crystal	method	remark	harmonic Gibbs free energy of adsorption at 10 Pa and 200 °C [eV]	harmonic Gibbs free energy of adsorption at 10 Pa and 300 °C [eV]	harmonic Gibbs free energy of adsorption at 10 Pa and 400 °C [eV]
RuCl4 adsorbate on Ru(0001)	rev-vdW-DF2	this method missed its lab check on binding energies	-4.72	-4.44	-4.15